Compound  Symmetry  System  Theory  Remark  Result
amorphous indium zinc oxide with an atomic In:Zn ratio of 2:1  -  O atom (bonded to 2 In and 2 Zn; 3.77 Å from the defect) at interstitial H (charge -1; as a hydroxyl; nearest metals In at 2.3 Å, Zn at 2.3 Å, In at 2.4 Å, In at 2.5 Å and In at 2.9 Å)  HSE06 on r2SCAN geometries  such values missed their lab check; a learned potential made the glass; it may ionize in a larger cell; metals trap two of the electrons, and in HSE06 such forms are almost never as stable as charge +1; includes a lasting rearrangement of the glass  C_Q(¹⁷O) -2.74 MHz
bare Cu(111) versus amorphous HfO2 with 6.7 OH per nm²  -  initial uptake of tetrakis(tert-butoxo)hafnium after the inhibitor pyridine (100 Pa; a full layer wherever it stays), precursor at 10 Pa  transition-state theory on r2SCAN+rVV10 (no better than guessing on published processes)  this method missed its lab check on sticking probabilities; first steps on ideal surfaces, not a film's selectivity; one patch of a glass that a learned potential made; this approach missed its lab check on selectivity; uptake on Cu(111) is rough  log10[uptake rate on Cu(111) / uptake rate on HfO2] at 150 °C -36.2; log10[uptake rate on Cu(111) / uptake rate on HfO2] at 250 °C -31.1
amorphous indium zinc oxide with an atomic In:Zn ratio of 1:2  -  O atom (bonded to 1 In and 3 Zn; 2.64 Å from the defect) (the higher in coupling of 2 such) at an O vacancy holding one H (charge -1; as H on metal; the missing O was bonded to 2 In and 2 Zn; nearest metals Zn at 1.9 Å, Zn at 2.0 Å, In at 2.2 Å, In at 2.4 Å and Zn at 3.3 Å)  r2SCAN  such values missed their lab check; a learned potential made the glass; it may ionize in a larger cell; metals trap two of the electrons, and in HSE06 such forms are almost never as stable as charge +1  C_Q(¹⁷O) 2.62 MHz; electric field gradient asymmetry parameter 0.49
amorphous WO3 with 4.1 OH per nm² (a model of tungsten's native oxide)  -  reaction O-H* + HfCl4 → O-HfCl3* + HCl at a full inhibitor layer of (dimethylamino)trimethylsilane (bound by SiMe3(NMe2) + H* → SiC3H9* + C2H7N; 2.7 per nm²), 1.46 nm² cell  HSE06-D3(BJ)//r2SCAN+rVV10  not checked against measurements; from a constrained structure, not a true saddle; one patch of a glass that a learned potential made; the true top may be higher  transition-state energy referenced to the reactants at infinite separation 1.39 eV; activation energy E_a referenced to the adsorbed state 1.95 eV; ΔE‡ shift of the TS level by the inhibitor (inhibited − uninhibited, best site on each) 2.26 eV
atomic N adsorbed on Si0.5Ge0.5(100)-(2×1), with one H on each dimer atom  -  coverage of 0.82 × 10¹⁴ cm⁻²  r2SCAN+rVV10  not checked against measurements; one random arrangement of the alloy; at best metastable, as a reacted form is lower in r2SCAN+rVV10; a bond of the surface opens  adsorption energy, negative when adsorption is favourable -4.24 eV; binding energy relative to ½ N2 (negative = more stable than ½ N2) 0.55 eV
titanium monoaluminide  P4/mmm, no. 123  diffusion of interstitial C  r2SCAN+rVV10 on rescaled r2SCAN geometries  not checked against measurements; run without spin, though r2SCAN would give the crystal moments; reaching this path from the most stable site may cost more  diffusion barrier in the (001) plane without zero-point correction 2.53 eV; migration energy E_m within the (001) plane including r2SCAN ZPE 2.50 eV
3C-carborundum  -  point defect O_C, defect charge +2, carrier-phonon scattering not included  r2SCAN + T-matrix and Boltzmann transport  this method missed its lab check on dopants that give free carriers; the defect's scattering is probably a little low; may not be converged in the phonon mesh  defect density threshold for 10% suppression of κ_ph at room temperature 8e+18 per cm³; defect density threshold for 50% suppression of κ_ph at room temperature 1.7e+20 per cm³
H_O (one H on an O site) in amorphous In-Ga-Zn oxide with In:Ga:Zn = 2:1:1  -  E_F = E_C, 24 sampled sites capable of trapping electrons  HISS  a learned potential made the glass; not checked against measurements  fraction of sites with thermodynamically stable charge state +1 100 %
inward diffusion of C at the Al/Co-terminated CoAl(110) surface  -  1.5 C atoms/nm², from its most stable site on the surface to that up to 2.15 Å deep  RPBE + harmonic transition-state theory on rescaled rev-vdW-DF2 geometries and vibrations  not checked against measurements  log₁₀[k(200 °C)/s⁻¹] -1.0; log₁₀[k(300 °C)/s⁻¹] 1.5; log₁₀[k(400 °C)/s⁻¹] 3.2
the gas-phase dissociative ionization e⁻ + HfCl4(CO) → HfCl3(CO) + Cl⁺ + 2 e⁻  -  -  B2GP-PLYP-D3(BJ)//ωB97X-D3(BJ)  not checked against measurements  thermochemical threshold at 0 K 17.61 eV
iridium  Fm-3m, no. 225  free-standing (100) slab, 1.16 nm thick,, 6 monolayers, 300 K, transport along [001]  PBEsol on rescaled r2SCAN geometries  not checked against measurements  width-normalized ballistic conductance at ΔE_F = -0.2 eV 26.8 G₀/nm; width-normalized ballistic conductance at ΔE_F = -0.1 eV 26.7 G₀/nm; width-normalized ballistic conductance at ΔE_F = +0.1 eV 24.7 G₀/nm; width-normalized ballistic conductance at ΔE_F = +0.2 eV 24.5 G₀/nm
amorphous multicomponent oxide with In, Ga and Zn cations in a mole ratio of 1:3:6  -  Zn atom (bonded to 4 O; 2.68 Å from the defect) at interstitial H (charge -1; as a hydroxyl; nearest metals Zn at 2.4 Å, Zn at 2.7 Å, In at 2.7 Å, In at 2.7 Å and In at 2.8 Å)  r2SCAN  such values missed their lab check; a learned potential made the glass; metals trap two of the electrons, and in HSE06 such forms are almost never as stable as charge +1; includes a lasting rearrangement of the glass  ⁶⁷Zn NQCC (C_Q) 13.9 MHz; electric field gradient asymmetry parameter 0.51
bare Mo(110) versus methylated amorphous SiO2 (a model of SiOCH), with 2.8 Si-CH3 and 1.4 OH per nm²  -  initial uptake of bis(ethylcyclopentadienyl)ruthenium after the inhibitor butanal (100 Pa; a full layer wherever it stays), precursor at 10 Pa  transition-state theory on r2SCAN+rVV10 (no better than guessing on published processes)  this method missed its lab check on sticking probabilities; first steps on ideal surfaces, not a film's selectivity; one patch of a glass that a learned potential made; the slab may have a lower form; this approach missed its lab check on selectivity; uptake on Mo(110) may be too high; uptake on SiOCH may be too high  log10[uptake rate on Mo(110) / uptake rate on SiOCH] at 250 °C -6.7; log10[uptake rate on Mo(110) / uptake rate on SiOCH] at 350 °C -6.5
aqueous-phase conversion of [SbF(OH)3]⁻ to [SbF2(OH)2]⁻ by HF with release of H2O  -  -  ωB97M-V/SMD//B3LYP-D4 with 12 explicit outer waters  not checked against measurements, and ωB97M-V/SMD's mean absolute error on binding constants is 1.8 log units  decadic logarithm of K_eq at 25 °C 6.1; Δ_rG° at 25 °C -34.5 kJ/mol
the reaction Ta(NH)Cl4* → TaNCl4* + H* on N-terminated ε-TaN(10-11)  -  -  RPBE//rev-vdW-DF2  a bond is so stretched that an adsorbate may be little more than its pieces; the barrier may be far too high, as the path may not begin at the reactant's lowest pose  energy barrier for the surface reaction from the adsorbed initial state 1.91 eV
isolated slab with 5 metal-atom layers built from bulk Fm-3m ZrO2 in the (111) orientation  -  double-sided H2O adsorption, 2 per side per 45 Å² cell  one-shot HSE06 on r2SCAN+rVV10 orbitals and geometries  not checked against measurements; the film left that phase as it relaxed, and what it became depends on the search; sensitive to the arrangement of H; the k-mesh can miss a band edge  ionization energy of the surface with the higher vacuum level 7.58 eV; ionisation potential referenced to the lower of the two faces' vacuum levels 7.32 eV; E_vac − E_CBM at the surface with the higher vacuum level 1.74 eV; lower-vacuum-level-side electron affinity 1.48 eV; calculated bandgap energy (counting any surface states) 5.8 eV